Computed values

According to r2SCAN, Sc4Ni2PtAu in R-3m has an ε1 at 633 nm of -1.7 and an imaginary part of the relative permittivity at 633 nm of 7.5. At the r2SCAN level, Nb₂TiSb in Ama2 shows an ε1 at 633 nm of 1.8 and an imaginary part of the relative permittivity at 633 nm of 27. According to r2SCAN, PtNa₃H₄ in Cmcm has an ε1 at 633 nm of -0.22 and an imaginary part of the relative permittivity at 633 nm of 1.5. At the r2SCAN level, Zr2SnSiTe2 in P-4m2 shows an ε1 at 633 nm of 14 and an imaginary part of the relative permittivity at 633 nm of 17. According to r2SCAN, SrScAu2 in Fm-3m has an ε1 at 633 nm of -4.1 and an imaginary part of the relative permittivity at 633 nm of 10. According to r2SCAN, Ir₄CaGe₆ in I4̄2m has an ε1 at 633 nm of 17 and an imaginary part of the relative permittivity at 633 nm of 8.9. According to r2SCAN, Sc₆Si₂SeS₃ in C2/m has an ε1 at 633 nm of 3.1 and an imaginary part of the relative permittivity at 633 nm of 12. According to r2SCAN, Pd₂CaAsP in I4/mmm has an ε1 at 633 nm of -5.4 and an imaginary part of the relative permittivity at 633 nm of 11. According to r2SCAN, SrRuPdSn2 in P4/nmm has an ε1 at 633 nm of -6.3 and an imaginary part of the relative permittivity at 633 nm of 15. At the r2SCAN level, Sn₃Pt₄La₂Ge in P4̄m2 shows an ε1 at 633 nm of -3.3 and an imaginary part of the relative permittivity at 633 nm of 14. According to r²SCAN+rVV10, AgSrTe₂ in I4/mmm has an ε1 at 633 nm of 4.2 and an imaginary part of the relative permittivity at 633 nm of 1.6. At the r²SCAN+rVV10 level, InLa₂Sb₄ in P4̄m2 shows an ε1 at 633 nm of 11 and an imaginary part of the relative permittivity at 633 nm of 13. At the r2SCAN level, L21 SnFeRh₂ shows an ε1 at 633 nm of 5.6 and an imaginary part of the relative permittivity at 633 nm of 25. At the r2SCAN level, InCuIrSc in F4̄3m shows an ε1 at 633 nm of -0.13 and an imaginary part of the relative permittivity at 633 nm of 13. At the r2SCAN level, Sc₆GeAs₂S₃ in C2/m shows an ε1 at 633 nm of 6.3 and an imaginary part of the relative permittivity at 633 nm of 9.8. According to r2SCAN, AlHfAu₂ in P6₃/mmc has an ε1 at 633 nm of 3.7 and an imaginary part of the relative permittivity at 633 nm of 18. At the r2SCAN level, Zn₂Pd₂Sc in C2/m shows an ε1 at 633 nm of -5.5 and an imaginary part of the relative permittivity at 633 nm of 16. At the r2SCAN level, Hf₃As in C2/c shows an ε1 at 633 nm of 1.9 and an imaginary part of the relative permittivity at 633 nm of 20. According to r2SCAN, Zn₉Pd₂Zr₃ in Immm has an ε1 at 633 nm of -4.7 and an imaginary part of the relative permittivity at 633 nm of 17. At the r2SCAN level, Sn₂Pd₄SrBa in P6̄m2 shows an ε1 at 633 nm of -3.1 and an imaginary part of the relative permittivity at 633 nm of 7.1. At the r2SCAN level, La2Rh3InAs4 in P-4m2 shows an ε1 at 633 nm of 3.3 and an imaginary part of the relative permittivity at 633 nm of 16. According to r2SCAN, AlTa₅Si₂ in I4/mcm has an ε1 at 633 nm of 2.9 and an imaginary part of the relative permittivity at 633 nm of 21. At the r2SCAN level, FeGeP₆ in C2/m shows an ε1 at 633 nm of 21 and an imaginary part of the relative permittivity at 633 nm of 12. At the r2SCAN level, VAlB in Cmcm shows an ε1 at 633 nm of 17 and an imaginary part of the relative permittivity at 633 nm of 23.